Task: estimate the DD-RSH-CAM result for substitutional W on the Ti site in anatase TiO₂.
Answer: PL band width W(300 K) for hole capture by the +1 state 0.75 eV

Q: What does scalar-relativistic r²SCAN give for the Be–Re pair (neutral atoms, isolated) (unrestricted formalism, lowest electronic state obtained)?
A: The ⟨S**2⟩ at r = 0.15 Å is 0.75, the ⟨S**2⟩ at r = 0.2 Å is 0.75, the ⟨S**2⟩ at r = 0.25 Å is 0.75, the ⟨S**2⟩ at r = 0.3 Å is 0.75, the ⟨S**2⟩ at r = 0.35 Å is 0.75 and the ⟨S**2⟩ at r = 0.4 Å is 0.75.

Q: What does optB88-vdW//rev-vdW-DF2 give for SiF3N(CH3)2 adsorbed on Si-terminated PtSi(011) (axes b < a < c) (remark: the same calculation in rev-vdW-DF2 missed its lab check)?
A: The adsorption energy E_ads (negative = bound) is -0.89 eV and the formation energy relative to CH₄(g), NH₃(g), SiH₄(g), HF(g) and H₂(g) is -3.67 eV.

Task: estimate the transition-state theory on HSE06-D3(BJ)//r²SCAN+rVV10 result for the reaction O-H* + Mo(NtBu)2(NMe2)2 → O-Mo(NtBu)2(NMe2)* + HNMe2 (Mo(NtBu)2(NMe2)2 = bis(tert-butylimido)bis(dimethylamido)molybdenum) on amorphous SiO2 with 4.1 OH per nm² (1.45 nm² cell, gas at 10 Pa) (remark: r2SCAN+rVV10 missed its lab check on sticking probabilities; an upper limit; no saddle was found; one patch of a glass that a learned potential made; the slab has a lower form).
Answer: log10(r_net / s⁻¹) per site at 150 °C, competing reactions neglected 4.2, log10(r_net / s⁻¹) per site at 250 °C, competing reactions neglected 4.1, log10(r_net / s⁻¹) per site at 350 °C, competing reactions neglected 4.1 and log10(r_net / s⁻¹) per site at 450 °C, competing reactions neglected 4.0

Q: What does r²SCAN+rVV10 give for one Rh atom on free-standing pristine monolayer 1H-MoS₂, at 6% biaxial tension (TS for passing through the sheet)?
A: The sheet deformation energy is 4.48 eV.

Q: What does B2GP-PLYP-D3(BJ)//ωB97X-D3(BJ) give for e + NbBr₅ → Br + NbBr₄+ + 2e (dissociative ionization, gas phase) (remark: not checked against measurements)?
A: The 0 K thermochemical threshold energy is 9.62 eV.

Task: estimate the r²SCAN+rVV10 result for CF₃ on unpassivated RuAl(110) (non-dissociative adsorption, θ = 1.00 nm⁻²) (remark: at best metastable, as a reacted form is lower in r2SCAN+rVV10).
Answer: Bader charge on the adsorbate (net, positive for electron loss) -0.53 e, Φ(with adsorbate) − Φ(without adsorbate) 0.45 eV and adsorbate spin magnetic moment from Hirshfeld partitioning (absolute value) 0.00 μ_B

Task: estimate the rev-vdW-DF2 result for H₂S on the Co(0001) surface covered by one monolayer of H occupying fcc threefold hollows (non-dissociative adsorption, θ = 1.19 nm⁻²) (remark: not checked against measurements).
Answer: adsorption energy (negative if bound) -0.17 eV

Q: What does PBEsol give for Cl substituting for Sc at the coincidence interface of Al3Sc(111) with N-terminated WC-type TaN(0001) (one solute atom per 0.87 nm², matched at 1:4 surface cells, rotated by 0°, TaN strained by -1.6% and -1.6%) (remark: not checked against measurements; an idealized interface, with no sites tried inside the TaN)?
A: The solute segregation energy to the energetically preferred site from a substitutional site in bulk Al₃Sc (negative if bound) is -0.84 eV.

Q: What does r²SCAN with HSE06 band edges give for substitutional Sb on the As site in cubic BAs (chemical potentials referenced to the elemental phases) (remark: not checked against measurements)?
A: The energy of defect formation with the Fermi level at the gap centre is 1.31 eV and the most stable charge state with the Fermi level at midgap is 0.00 e.

Q: What does HSE06 on r²SCAN+rVV10 geometries give for zinc blende AlN with Y on 8.33% of the cation sites (stress-free, one quasi-random Al44Y4N48 cell) (remark: not checked against measurements)?
A: The valence-band maximum relative to that of the wurtzite phase, aligned at the anions is 0.09 eV and the conduction band minimum relative to that of the wurtzite phase, anion-aligned is -0.92 eV.

Task: estimate the r2SCAN result for an O atom (bonded to 1 In and 2 Ga; 3.05 Å from the defect) at an O vacancy holding one H (charge -1; as H on metal; the missing O was bonded to 1 In, 1 Ga and 1 Zn; nearest metals In at 1.7 Å, Ga at 1.8 Å, Zn at 2.1 Å, Zn at 2.8 Å and Ga at 3.1 Å) in InGaZnO₄ (amorphous, quench rate = 3 K/ps) (remark: such values missed their lab check; a learned potential made the glass; metals trap two of the electrons, and in HSE06 such forms are almost never as stable as charge +1).
Answer: nuclear quadrupole coupling constant C_Q of ¹⁷O 4.89 MHz and EFG asymmetry parameter η 0.58

Task: estimate the r2SCAN result for substitutional Nb on the Ga site in β-Ga₂O₃ (charge state +2, at the Ga site coordinated by 6 O at 1.94–2.07 Å) (remark: such values missed their lab check, which had only other elements).
Answer: defect-induced change in the 2p binding energy of one gallium atom 3.1 Å from the center of the defect (initial-state model, relative to the perfect crystal) 0.99 eV, Ga 2p BE(defective) − BE(pristine), initial state only, 2-atom mean for the lower-valued of 2 kinds of site at 3.2 Å from the defect centre 0.81 eV, initial-state Ga 2p core-level binding energy shift relative to the pristine crystal for an atom 3.2 Å from the defect center (higher value of 2 inequivalent site types at that distance) 0.99 eV, initial-state Ga 2p core-level binding energy shift relative to pristine bulk for an atom 3.4 Å from the defect center (3rd highest value among 3 inequivalent site types at that distance) 0.70 eV, Ga 2p BE shift vs. defect-free bulk in the initial-state approximation (single atom 3.4 Å from the defect centre, 2nd highest in value of 3 environments at this distance) 0.88 eV and gallium 2p initial-state chemical shift in binding energy, referenced to the perfect host and averaged over the 2 atoms in the highest-valued of 3 distinct sets located 3.4 Å from the centre of the defect 0.97 eV

Q: What does ωB97M-V/SMD//B3LYP-D4 give for hydrolytic Si-O cleavage of SiF₃-OB(OH)₂ (a cluster representing borosilicate glass) by liquid water (associative mechanism, in pure water, 3 extra water molecules treated explicitly) (remark: this method missed its lab check; the change with temperature is unreliable)?
A: The Gibbs free energy barrier at 80 °C (largest rise from the reactants or any preceding minimum) is 36.4 kJ/mol, the log10 of the Eyring rate constant per bond (s⁻¹) in pure water at 80 °C is 7.5, the Gibbs free energy barrier at 160 °C (largest rise from the reactants or any preceding minimum) is 47.7 kJ/mol and the log10 of the Eyring rate constant per bond (s⁻¹) in pure water at 160 °C is 7.2.

Q: What does HSE06 give for wz-AlN:Be,Si with 12.5% Be and 12.5% Si as percentages of all cation sites (0 GPa, Al₃₆Be₆Si₆N₄₈ quasirandom supercell, single configuration)?
A: The √(C33^D/ρ) is 10.96 km/s.

Q: What does LAK + Landauer transport give for interstitial C at an asymmetric Σ75 (3 4̄ 0)/(2 1̄1 10) GB in fcc Rh, 52.2° (MLFF-screened site, rank 100 out of 141 counting from the most stable, areal solute concentration 0.92 atoms/nm²) (remark: the same calculation in r2SCAN missed its lab check on pure metals' clean boundaries; it moved off that site as it relaxed)?
A: The additional specific resistance due to the solute is 0.012 fΩ m², the resistance–area product (RA) is 0.415 fΩ m², the average probability that an electron coming from the (3 4̄ 0) grain is reflected is 49.5 %, the average probability that an electron coming from the (2 1̄1 10) grain is reflected is 49.1 % and the G/A (Landauer) is 1.188 ×10¹⁵ S/m².

Task: estimate the HSE06 on r²SCAN+rVV10 geometries result for wurtzite MgO (stress-free, space group P63/mmc) (remark: not checked against measurements; the wurtzite cell's phonons weren't tested).
Answer: computed bandgap 5.1 eV

Task: estimate the r²SCAN+rVV10 result for the reaction Si(nPr)(OMe)3 → C6H15O3Si* + H* (by C-H scission; Si(nPr)(OMe)3 = trimethoxy(propyl)silane) on bare Pt(111) (1.07 nm² cell) (remark: not checked against measurements; its electronic state is in doubt).
Answer: reaction energy to the adsorbed products relative to the separated reactants (annealed surface) -1.65 eV

Q: What does r²SCAN+rVV10 give for HfCl4 adsorbed on β-Si3N4(0001) with 6.0 OH and 6.0 NH per nm² (coverage 0.67 per nm², intact) (remark: the surface is metastable, as it has a lower form; a bond of the surface opens)?
A: The substrate deformation energy E_def,sub is 1.96 eV, the energy cost of distorting the adsorbate from its free geometry to its adsorbed geometry is 1.89 eV, the interaction energy between the distorted adsorbate and distorted surface is -5.31 eV, the nonlocal dispersion contribution to the adsorption energy is -0.43 eV, the change in vibrational zero-point energy (ZPE) due to adsorption is 0.02 eV and the ω_max of the adsorbate (harmonic) is 406 cm-1.

Task: estimate the transition-state theory on optB88-vdW//r²SCAN+rVV10 result for bis(tert-butylimido)bis(dimethylamido)molybdenum adsorbed on a full inhibitor layer of (dimethylamino)trimethylsilane (bound by SiMe3(NMe2) → SiC5H14N* + ½ H2; 2.0 per nm²) on Mo(110) (clean surface) (supercell area of 1.54 nm²) (remark: not checked against measurements; the inhibitors move aside, over an unknown barrier; with estimated vibrations).
Answer: Arrhenius activation energy Ea,des for desorption of the intact molecule, T = 250 °C 1.12 eV, log10[k_des,mol (s⁻¹)] at 150 °C 6.3, log10[k_des,mol (s⁻¹)] at 250 °C 8.9 and log10[k_des,mol (s⁻¹)] at 350 °C 10.6

Q: What does r2SCAN give for interstitial Co diffusion in TaN (space group No. 187)?
A: The QB(Co, TS) from Bader charge analysis is -0.11 e, the magnetic moment of Co at the transition state is 0.45 μ_B, the transition-state relaxation volume is 19.9 Å^3, the closest Co-N contact in the saddle-point configuration is 1.72 angstrom and the closest Co-Ta contact in the saddle-point configuration is 2.00 angstrom.

Task: estimate the r²SCAN+rVV10//rev-vdW-DF2 result for the reaction of Sc(CH₃CH(CH₂)CH₃)Cl₂* with H* to form ScCl₂* and CH₃CH(CH₃)CH₃* on Al/Sc-terminated Al₃Sc(111) (remark: the same calculation in rev-vdW-DF2 missed its lab check; the saddle is only one stage's, and another may be higher; DFT didn't follow the whole path).
Answer: activation energy Ea (reference: reactants adsorbed separately) 0.82 eV

Task: estimate the ωB97M-V/SMD//B3LYP-D4 result for the second transition state in the aqueous cleavage of the Si-O bond of Si(NHSiH3)(OSiH3)(OH)-OSiH3 (a cluster model of silicon oxynitride) by HF with H3O⁺ (3 further explicit waters, etchant at 1 mol/L, its parts already together, associative path; at this point: Si-O breaks and H transfer).
Answer: Si-O Wiberg bond order (bond to the leaving group) 0.18, IAO partial charge of the central Si 1.94 e and IAO charge q(O) of the leaving atom -0.88 e

Q: What does DD-RSH-CAM (Thomas-Fermi range) give for a-InZnO_x (In:Zn = 1:2) (remark: a learned potential made the glass; this method's gaps are too wide, to judge by measurements; larger cells give narrower gaps)?
A: The computed band gap including tail states is 3.55 eV.

Task: estimate the PBEsol result for ZrO₂ (Pca2₁) doped with Ti at 12.5% of the cation sublattice ((001) thin film under -2% epitaxial strain, equal biaxial, one Zr₂₈Ti₄O₆₄ SQS supercell, single-domain, Cartesian 1 along the longest lattice vector of the polar cell, 3 along +P with fluorite as the zero of polarization) (remark: not checked against measurements).
Answer: elastic stiffness constant C44 80 GPa, elastic stiffness constant C55 89 GPa and elastic stiffness constant C66 135 GPa

Q: What does PBEsol on HSE06 geometries give for a Si vacancy neighboring H in an interstitial position in zincblende Si₀.₅Ge₀.₅ (an ordered alloy, charge -1, spin 1, about C3v symmetry, nucleus: Si with 4 Ge at 2.40 to 2.43 Å, 2.43 Å from the atom with the most spin, mean of 6 alike)?
A: The Voronoi spin population of the atom is 0.054 electrons.

Task: estimate the transition-state theory on rev-vdW-DF2//r²SCAN+rVV10 result for the reaction SiCl4(g) → SiCl3* + Cl* (dissociative adsorption) at two neighbouring top atoms (bare Si and bare Si) on otherwise H-terminated Si(111) (surface supercell of 1.15 nm²) (remark: r2SCAN+rVV10 missed its lab check on barriers).
Answer: log10 of the rate constant in s⁻¹ from the adsorbed state at 800 °C 11.1 and log10 of the rate constant in s⁻¹ from the adsorbed state at 1000 °C 11.3

Q: What does B2GP-PLYP-D3(BJ)//ωB97X-D3(BJ) give for gaseous MoH2 (name: molybdenum dihydride) (remark: not checked against measurements)?
A: The first vertical ionization energy is 8.24 eV, the AIE (cation rearranges) is 6.96 eV, the vertical electron affinity (VEA) is 0.30 eV, the EA (adiabatic) is 0.93 eV and the vertical detachment energy of the anion is 2.06 eV.

Task: estimate the r²SCAN+rVV10 result for the reaction Si-N + H2O → Si-OH + H-N of one molecule with one Si-N bond in hydrogenated amorphous silicon nitride (SiN:H) with 20% H (modelled as Si44N62H26) (at one 1.8 Å bond picked as typical, with the attacked Si bonded to 4 N, and the leaving N to 3 Si at angles of 113° and 140° to the bond) (remark: the glass is a bond-switching model; the attacked bond doesn't fully break).
Answer: computed zone-center band gap of the transition-state supercell 4.26 eV and computed product-state energy gap of the cell at the Gamma point 4.18 eV

Q: What does ωB97M-V//ωB97X-D3(BJ) give for gaseous SF4Cl (name: chlorotetrafluorosulfur)?
A: The Cl 3p component of the MO emptied upon vertical ionization is 34 %, the F 2p component of the MO emptied upon vertical ionization is 27 %, the S 3s component of the MO emptied upon vertical ionization is 18 %, the S 3p component of the MO emptied upon vertical ionization is 17 % and the hole-orbital RMS radius (vertical ionisation) is 1.7 angstrom.

Q: What does LAK on r²SCAN geometries give for a Zn atom (bonded to 4 O; 3.68 Å from the defect) at an O vacancy (charge +2; the missing O was bonded to 1 Ga and 3 Zn; nearest metals Ga at 2.1 Å, Zn at 2.2 Å, Zn at 2.3 Å, Zn at 2.7 Å and Zn at 3.2 Å) in amorphous In-Ga-Zn oxide (In:Ga:Zn = 2:1:2) (remark: such values missed their lab check; a learned potential made the glass; includes a lasting rearrangement of the glass)?
A: The C_Q (e²qQ/h) of ⁶⁷Zn is -15.0 MHz.

Q: What does r²SCAN-D4//ωB97X-D3(BJ) give for the gas-phase dissociation GeCl3(O2CH) → GeCl2(O2CH) + Cl (remark: not checked against measurements)?
A: The bond dissociation energy D_0 is 3.67 eV.